DFT results

Crystal; Symmetry; Case; Method; Mean atomic volume [Å³ per atom]
C6H8Te4; P1; at 4 GPa; r2SCAN+D3(BJ); 12.7